formula & symmetry & case & theory & remark & calculated band gap [eV] \\
\hline
tetragonal BeTl2GeTe4(001) & I-42m, tetragonal & 16.4 Å thick film & PBEsol & doubtful: the gap is so narrow that the bands may be crossed or inverted & 0.06 \\
tetragonal Rh4Pt5Zn(110) & P4/mmm, tetragonal & 5.8 Å thick film & PBEsol & - & 0.00 \\
tetragonal K2MnCl4Br2(101) & I4/mmm, tetragonal & 5.7 Å thick film & HISS & - & 1.89 \\
tetragonal ThRuSi3(100) & I4mm, tetragonal & 8.4 Å thick film & r2SCAN+SOC & - & 0.00 \\